First-principles data

DD-RSH-CAM gives substitutional Mg (MgSi) in diamond cubic Si (remark: this charge state isn't settled) a distance from the Mg atom to its nearest neighbour, Si (charge +1) of 2.51 Å, a displacement of the Mg atom from the lattice site (charge +1) of 0.11 Å, a distance from the Mg atom to its nearest neighbour, Si (charge 0) of 2.47 Å, a displacement of the Mg atom from the lattice site (charge 0) of 0.17 Å, a distance from the Mg atom to its nearest neighbour, Si (charge -1) of 2.47 Å and a displacement of the Mg atom from the lattice site (charge -1) of 0.14 Å.